Computed values

According to PBEsol, the (10-10) surface of FeCo5 in P-62m (3.7 Å film) has a mean density of states in a window of roughly ±0.2 eV centred on E_F of 1.249 states/eV per atom and a maximum local spin moment of 2.547 Bohr magnetons.

According to PBEsol, a slab cut parallel to the (10-10) plane of Zr3C2N (about 8 Å thick ({211} on the underlying cubic axes), with O for the outermost C) has a mean density of states in a window of roughly ±0.2 eV centred on E_F of 0.480 states/eV per atom.

According to HSE06, the (100) surface plane of TiSi (titanium silicide) in Cmmm, No. 65 (12.6 Å film) (remark: doubtful) has a mean density of states in a window of roughly ±0.2 eV centred on E_F of 0.401 states/eV per atom.

At the SG4 level, the (100) surface plane of Ti3GaN (titanium gallium nitride) in P4/mbm, No. 127 (11.3 Å film) shows a mean density of states in a window of roughly ±0.2 eV centred on E_F of 0.976 states/eV per atom.